First-principles data

Task: estimate the AM05 result for the (110) surface plane of cubic CuPtSb in F-43m, No. 216 (10.7 Å film).
Answer: density of states within about 0.2 eV of the Fermi energy 0.529 states/eV per atom

Task: estimate the HISS result for the (10-11) surface of La4ZnAl2 in R-3m (13.4 Å film).
Answer: density of states within about 0.2 eV of the Fermi energy 0.751 states/eV per atom

Q: What does HISS give for the (010) surface plane of orthorhombic GeSi3C3Sn in Amm2, No. 38 (10.3 Å film) (remark: doubtful)?
A: The density of states within about 0.2 eV of the Fermi energy is 0.209 states/eV per atom.

Task: estimate the PBEsol result for the (010) surface plane of orthorhombic CaRuGa2 in Pnma, No. 62 (10.2 Å film).
Answer: density of states within about 0.2 eV of the Fermi energy 0.524 states/eV per atom

Q: What does HSE06 give for the (100) surface plane of tetragonal BaAu2SnSb in I-4m2, No. 119 (7.1 Å film)?
A: The density of states within about 0.2 eV of the Fermi energy is 0.400 states/eV per atom.

Q: What does HSE12+SOC give for monoclinic TaNbGe4 in C2/m, No. 12?
A: The density of states within about 0.2 eV of the Fermi energy is 0.219 states/eV per atom.

Task: estimate the PBEsol result for a (001) slab of ScZrBi (about 8 Å thick (on the ordered crystal's own axes)).
Answer: density of states within about 0.2 eV of the Fermi energy 0.859 states/eV per atom

Task: estimate the r²SCAN result for the (110) surface of Sc5CoAg4 in P4/mmm (9.2 Å film).
Answer: density of states within about 0.2 eV of the Fermi energy 0.847 states/eV per atom, DOS spin polarization near EF -3.36 % and highest spin moment of any atom 1.425 μB

Q: What does r²SCAN give for the (100) surface of BaZn2Bi2 in I4/mmm (7.5 Å film) (remark: doubtful)?
A: The density of states within about 0.2 eV of the Fermi energy is 0.312 states/eV per atom.

Q: What does r2SCAN+SOC give for the (100) surface plane of orthorhombic Ga3NAsSb in Imm2, No. 44 (11.2 Å film)?
A: The density of states within about 0.2 eV of the Fermi energy is 0.091 states/eV per atom.

Q: What does HSE03 give for the (110) surface plane of orthorhombic Hf2Pd2Au in Cmcm, No. 63 (9.3 Å film)?
A: The density of states within about 0.2 eV of the Fermi energy is 0.451 states/eV per atom.

Task: estimate the PBEsol result for a (110) slab of NiAl5 (about 8 Å thick, with Co for the outermost Al).
Answer: density of states within about 0.2 eV of the Fermi energy 1.069 states/eV per atom, DOS spin polarization near EF -39.39 % and highest spin moment of any atom 1.478 μB

Q: What does optB88-vdW give for the (001) surface plane of monoclinic Au3In2Bi2 in C2/m, No. 12 (11.5 Å film)?
A: The density of states within about 0.2 eV of the Fermi energy is 0.341 states/eV per atom.

Q: What does HSE06 give for the (110) surface of HfZrMoIr in F-43m (11.5 Å film)?
A: The density of states within about 0.2 eV of the Fermi energy is 0.650 states/eV per atom.

Q: What does HISS give for rhombohedral Cu2Sb3 in R-3c, No. 167?
A: The density of states within about 0.2 eV of the Fermi energy is 0.295 states/eV per atom.

Q: What does PBEsol give for monoclinic NbPt2Pd6 in C2/m, No. 12?
A: The density of states within about 0.2 eV of the Fermi energy is 0.855 states/eV per atom.